Calculated properties

| formula | symmetry | case | theory | remark | result | experiment |
|---|---|---|---|---|---|---|
| Na2InRhO4 | P2/m | Pb substituting for Na (site 1 of 2), 1 in 8 | r²SCAN | - | ΔE_sub 3.5 eV | - |
| O2SrZn(11-20) slab | R-3m, #166 | 3.8 Å film | rigid-ion Morse (force field) | - | surface formation energy 0.3 J m-2 | - |
| Al3IrLa(100) slab | I4mm, #107 | 8.6 Å film | PBEsol | - | vacuum work function 3.9 eV | - |
| BaNb2O8Sr2 | R3m, #160 | - | MS2 | doubtful: it includes the strain energy of another functional's geometry | formation enthalpy -2.9 eV atom⁻¹ | - |
| AlIr2Mg2(100) slab | Immm, #71 | 3.9 Å film | PBEsol | - | surface formation energy 1.9 J m-2 | - |
| D022 Pd3V | - | - | r²SCAN | - | a-axis length 3.854 Å; unit-cell parameter c 7.784 Å | a = 3.847, c = 7.753 Å (D022) |
| Br2Cl4Rb2Zr(010) slab | C2/m, #12 | 7.2 Å film | HSEsol | - | ionisation energy 7.8 eV | - |
| AgMgSr2 | Fm-3m, #225 | Pb dopant on a Mg site, 1 in 8 | HSE06 | - | ΔE_sub -1.7 eV | - |
| I7Nb3Te | P3m1, #156 | nanosheet, 3 layers | rVV10 | - | energy of cleavage 0.4 J m-2 | - |
| GaN2SiV4 | P-6m2, #187 | Mn dopant on a vanadium site (site 1 of 2), 1 in 16 | PBEsol | - | electronic density of states near the Fermi level (within about 0.4 eV) 0.749 states/eV per atom; electron spin polarization in an energy window around E_F -0.45 % | - |
| C15 Co2Ti | - | Zn dopant on a Ti site, 1 in 8 | HSE06 | - | electronic density of states near the Fermi level (within about 0.4 eV) 0.805 states/eV per atom | - |
| FeNiZn2 | P4mm, #99 | Mn dopant on a Fe site, 1 in 8 | r²SCAN | - | electronic density of states near the Fermi level (within about 0.4 eV) 0.456 states/eV per atom; electron spin polarization in an energy window around E_F -36.34 %; net spin magnetisation per cell 27.13 μB; largest atomic spin magnetic moment 3.679 μB | - |
| CuNi(001) slab | C2/m, #12 | 8.5 Å film | vdW-DF-cx | - | vacuum work function 4.6 eV | - |
| ordered In0.8Ga0.2As(100) slab | I-4, #82 | 4.7 Å film | PBEsol+D3 | - | vacuum work function 4.3 eV | - |
| Fr2PdH6 | Fm-3m | (110) surface, 12.8 Å film | r²SCAN | - | calculated smallest valence-to-conduction band gap at the same k-point 3.752 eV | - |
| CoIr3Sb4P4 | P1 | - | HSE06 | - | formation enthalpy -0.6 eV atom⁻¹ | - |
| CoGePt(11-20) slab | P3m1, #156 | 4.0 Å film | PBEsol+DMFT | - | maximum dynamically screened moment of a d shell in the paramagnetic state 1.656 μB; largest instantaneous d-shell magnetic moment 1.876 μB | - |
| Au6CuSn12 | R-3, #148 | - | PBEsol | - | volume 25 Å³/atom | - |
| Ca2Ga4NiRh3 | P-4m2, #115 | neutral Ca self-interstitial, 30-atom cell | rMS-RPBEl | - | electronic density of states near the Fermi level (within about 0.4 eV) 0.415 states/eV per atom | - |
| AgInTi(001) slab | C2/m, #12 | 9.6 Å film | r²SCAN | doubtful: a label or description may not fit the structure that was computed | vacuum work function 4.4 eV | - |
| anticotunnite Li2S(010) slab | - | 7.5 Å film | r²SCAN | - | surface formation energy 0.6 J m-2 | - |
| BaIrRhB2 | I-4m2 | (100) surface, 3.9 Å film | HSE06 | doubtful: it includes the strain energy of another functional's geometry | surface formation energy 1.5 J m-2 | - |
| AlCuPd2 | I4/mmm, #139 | - | PBEsol | - | compression modulus 183 GPa | - |
| In3La2Te6Y(010) slab | C2/m, #12 | 13.3 Å film | r²SCAN | - | surface formation energy 0.5 J m-2 | - |